First-principles data

NiCl₂/SiHCl₃/H₂ thermal ALD of NiSi (dosed in that order) on Ni/Si-terminated NiSi(111), doses: 10 Pa for 2 s then 100 Pa for 10 s then 100 Pa for 10 s, with 5 s purges / a mean-field microkinetic model on rev-vdW-DF2 (worse than guessing on published processes) (remark: this model missed its lab check; growth from the precursor alone may be false; unlimited, CVD-like growth from an endless supply of gas, off the film's composition; the amount may depend on the film's assumed reach) / net Ni growth per cycle (400 °C): 31 atoms/nm² / net Si growth per cycle (400 °C): 17 atoms/nm²